First-principles data

formula & space group & case & method & remark & result & experiment \\
\hline
Y$_{2}$Mn$_{2}$Ga$_{2}$B & C2/m & -0.5% biaxial strain in the (100) plane & r2SCAN+SOC & - & density of states within about 0.2 eV of the Fermi level 0.569 states/eV per atom & - \\
In$_{2}$Ga$_{2}$P$_{3}$As & P3m1 & - & LDA & doubtful: it includes the strain energy of another functional's geometry & formation energy -0.24 eV/atom & - \\
As$_{4}$N$_{6}$O & Pnnm & on the lattice of P4N6O & LDA & - & theoretical smallest direct gap 2.364 eV & - \\
TaRuSi & Pnma & - & GAM & - & density of states within about 0.4 eV of the Fermi level 0.628 states/eV per atom & - \\
SbSeI & P63mc & - & rev-vdW-DF2 & - & bulk modulus 23 GPa & - \\
AlSiO$_{3}$ & P$\bar{3}$1m & - & HSE06 & - & theoretical band gap 6.82 eV & - \\
MoIrAu & P21/m & - & TM & - & density of states within about 0.2 eV of the Fermi level 0.624 states/eV per atom & - \\
HgZn4SeTe4 & Cm & at 1.5 GPa & HSE06 & - & theoretical band gap 1.44 eV & - \\
Ba2IrO4 & P2/m & - & vdW-DF-cx & doubtful: it includes the strain energy of another functional's geometry & formation energy -1.95 eV/atom & - \\
AlPd4U & F-43m, cubic & - & PBEsol & without LO-TO splitting & highest zone-center phonon 330 cm-1 & - \\
BaMg$_{2}$Au$_{3}$ & P4/mmm & - & AM05 & doubtful: it includes the strain energy of another functional's geometry & formation energy -0.52 eV/atom & - \\
ordered GaSe$_{0.625}$S$_{0.375}$ & P3m1 & - & rVV10 & - & volume 24.4 Å³/atom & - \\
GeSi$_{2}$O$_{6}$ & C222 & - & rigid-ion Morse (force field) & - & volume 14.9 Å³/atom & - \\
nickel monosilicide (NiSi) & Pmmn & +1.8% shear strain between [010] and [100] & r²SCAN & - & theoretical band gap 0.00 eV & unstrained NiSi (Pnma): band gap = 0 eV (metallic, no gap) \\
CsRb$_{3}$P$_{2}$Br$_{10}$ & Pmm2 & - & r2SCAN+D4 & doubtful & electron effective mass 0.64 m_e & - \\
Fe$_{3}$CoNi$_{2}$ & C2/m & on the lattice of Fe3CoPd2 & PBEsol & - & theoretical band gap 0.00 eV & - \\